Within r²SCAN, NbNi2Pd3 in Cmmm is found to have an electric field gradient Vzz at Nb of -0.53 ×10²¹ V/m², a quadrupole asymmetry parameter for niobium of 0.40, a magnitude of the Nb quadrupole coupling constant of 4.09 MHz, a highest pure quadrupole resonance frequency of niobium of 0.672 MHz, an electric field gradient Vzz at Ni of -3.31 ×10²¹ V/m² and a quadrupole asymmetry parameter for nickel of 0.14. trigonal cobalt sulfate (CoSO4) in P3121, no. 152 was studied in r²SCAN+U, where its electric field gradient Vzz at Co equals 3.51 ×10²¹ V/m², its quadrupole asymmetry parameter for cobalt equals 0.83, its magnitude of the Co quadrupole coupling constant equals 35.6 MHz, its highest pure quadrupole resonance frequency of cobalt equals 7.06 MHz, its electric field gradient Vzz at S equals 0.27 ×10²¹ V/m² and its quadrupole asymmetry parameter for sulfur equals 0.62. Within r²SCAN, cubic Laves phase UMn2 is found to have an electric field gradient Vzz at U of 0.00 ×10²¹ V/m², an electric field gradient Vzz at Mn of -5.03 ×10²¹ V/m², a quadrupole asymmetry parameter for manganese of 0.00, a magnitude of the Mn quadrupole coupling constant of 40.1 MHz and a highest pure quadrupole resonance frequency of manganese of 12.0 MHz. tetragonal Sr2RhPtN in P4/mmm, no. 123 was studied in r²SCAN, where its electric field gradient Vzz at Sr equals -7.34 ×10²¹ V/m², its quadrupole asymmetry parameter for strontium equals 0.11, its magnitude of the Sr quadrupole coupling constant equals 54.1 MHz, its highest pure quadrupole resonance frequency of strontium equals 9.01 MHz, its electric field gradient Vzz at Rh equals -16.3 ×10²¹ V/m² and its quadrupole asymmetry parameter for rhodium equals 0.00. Within r²SCAN, orthorhombic BaAg4Se3 in Cmcm, no. 63 is found to have an electric field gradient Vzz at Ba of 3.47 ×10²¹ V/m², a quadrupole asymmetry parameter for barium of 0.78, a magnitude of the Ba quadrupole coupling constant of 19.8 MHz and a highest pure quadrupole resonance frequency of barium of 10.9 MHz. CaCu5-type YCu5 was studied in r²SCAN, where its electric field gradient Vzz at Y equals 6.81 ×10²¹ V/m² and its quadrupole asymmetry parameter for yttrium equals 0.00. tetragonal Rb2K2OAt2 in I4/mmm, no. 139 was studied in r²SCAN+rVV10, where its electric field gradient Vzz at Rb equals -7.84 ×10²¹ V/m², its quadrupole asymmetry parameter for rubidium equals 0.00, its magnitude of the Rb quadrupole coupling constant equals 25.3 MHz, its highest pure quadrupole resonance frequency of rubidium equals 12.7 MHz, its electric field gradient Vzz at K equals -7.63 ×10²¹ V/m² and its quadrupole asymmetry parameter for potassium equals 0.07. SrHgBr4 in I41/a was studied in r²SCAN+rVV10, where its electric field gradient Vzz at Sr equals -0.161 ×10²¹ V/m², its quadrupole asymmetry parameter for strontium equals 0.00, its magnitude of the Sr quadrupole coupling constant equals 1.19 MHz, its highest pure quadrupole resonance frequency of strontium equals 0.198 MHz, its electric field gradient Vzz at Br equals 28.0 ×10²¹ V/m² and its quadrupole asymmetry parameter for bromine equals 0.40.